{"formula": "europium lanthanum telluride EuLa₂Te₄", "sg": "No. 122", "xc": "PBE+U", "formation enthalpy [eV per atom]": -1.9}
{"formula": "Ba2BiTaO6", "sg": "Amm2", "xc": "WC", "remark": "doubtful: it includes the strain energy of another functional's geometry", "formation enthalpy [eV per atom]": -2.6}
{"formula": "Zn₆S₂SeTe₃", "sg": "No. 8", "xc": "SevenNet-0 (machine-learned potential)", "formation enthalpy [eV per atom]": -0.6}
{"formula": "ScBN2", "sg": "P-6m2", "xc": "rev-vdW-DF2", "formation enthalpy [eV per atom]": 0.2}
{"formula": "titanium niobium nitride TiNbN₂", "sg": "No. 187", "xc": "PBEsol", "formation enthalpy [eV per atom]": -1.5}
{"formula": "lanthanum vanadium copper germanide LaVCuGe", "sg": "No. 62", "xc": "PBE", "formation enthalpy [eV per atom]": -0.1}
{"formula": "scandium gallium nitride Sc₂GaN₃", "sg": "No. 12", "xc": "PET-OMAD-S (machine-learned potential)", "formation enthalpy [eV per atom]": -1.4}
{"formula": "LaSbTe₄", "sg": "No. 187", "xc": "SevenNet-0 (machine-learned potential)", "remark": "doubtful: it includes the strain energy of another functional's geometry", "formation enthalpy [eV per atom]": -0.6}
{"formula": "manganese iron boride MnFe₃B₄", "sg": "No. 6", "xc": "r2SCAN", "remark": "doubtful: it includes the strain energy of another functional's geometry", "formation enthalpy [eV per atom]": -0.3}
{"formula": "strontium titanium iridium sulfide Sr₂TiIrS₆", "sg": "No. 87", "xc": "PBE", "formation enthalpy [eV per atom]": -1.2}
{"formula": "Hg2AsCl", "sg": "R3m", "xc": "PET-MAD-S 1.6 (machine-learned potential)", "formation enthalpy [eV per atom]": -0.2}
{"formula": "intermetallic CoNiAl₂", "sg": "No. 31", "xc": "PBEsol", "formation enthalpy [eV per atom]": -0.5}